Computed values

Compound & Space group & Case & Functional & Remark & Result \\
\hline
Cu2NiSn & R3m & at 2.5 GPa & DFT-r2SCAN & - & density of states within about 0.2 eV of the Fermi energy 0.388 states/eV per atom \\
vanadium carbide V$_{3}$C & Pmmn, orthorhombic & - & AM05 & - & density of states within about 0.2 eV of the Fermi energy 0.601 states/eV per atom \\
Ta-Ru compound Ta$_{2}$Ru & C2/m, monoclinic & uniaxial strain ∥ [100]: +1.2% & DFT-HSE06 & - & density of states within about 0.2 eV of the Fermi energy 0.480 states/eV per atom; total energy per atom referenced to zero strain 1.759 meV per atom; σ$_{uniaxial}$ (tensile > 0) 2.746 GPa \\
BaCuSO & Pmmm, orthorhombic & uniaxial strain ∥ [001]: -0.75% & HSE03+SOC & - & density of states within about 0.2 eV of the Fermi energy 0.237 states/eV per atom; Fermi velocity averaged over the Fermi surface 6.410 10⁵ m/s; total energy per atom referenced to zero strain 0.191 meV per atom; σ$_{uniaxial}$ (tensile > 0) -0.350 GPa \\
Mg-Pd-In compound Mg$_{5}$PdIn$_{2}$ & I4/mmm, tetragonal & biaxial ε$_{∥}$ = +1%, (001) plane & DFT-PBEsol & doubtful & density of states within about 0.2 eV of the Fermi energy 0.334 states/eV per atom \\
rocksalt NbC & Fm$\bar{3}$m, cubic & shear strain of +2.25% between the [110] and [001] directions & MS2 & doubtful: the differences between the cells may be largely numerical noise or rounding & density of states within about 0.2 eV of the Fermi energy 0.351 states/eV per atom; Fermi velocity averaged over the Fermi surface 8.315 10⁵ m/s \\
hafnium platinum germanide HfPtGe & P$\bar{6}$2m, hexagonal & - & DFT-PBEsol & - & density of states within about 0.2 eV of the Fermi energy 0.361 states/eV per atom; relative energy vs. the Pnma polymorph 49.03 meV per atom \\
RuHfK$_{2}$O$_{6}$ & Fm$\bar{3}$m, #225 & - & MS2 & - & density of states within about 0.2 eV of the Fermi energy 0.376 states/eV per atom; spin polarization near the Fermi level 72.06 %; maximum spin magnetic moment on a single atom 1.193 μ_B \\
SbP & C2/m, monoclinic & at 0.5 GPa & DFT-HSE06 & - & density of states within about 0.2 eV of the Fermi energy 0.168 states/eV per atom; Fermi velocity averaged over the Fermi surface 14.15 10⁵ m/s \\
In$_{2}$B$_{2}$As$_{3}$P & Fmm2, orthorhombic & - & DFT-PBEsol & - & density of states within about 0.2 eV of the Fermi energy 0.047 states/eV per atom \\
CdSnSTe & I-4m2 & - & r2SCAN-L & - & density of states within about 0.2 eV of the Fermi energy 0.180 states/eV per atom \\
Hf$_{2}$TlC MAX phase & - & +3% strain along the [0001] axis, no transverse cell relaxation & DFT-HSE06 & - & density of states within about 0.2 eV of the Fermi energy 0.167 states/eV per atom \\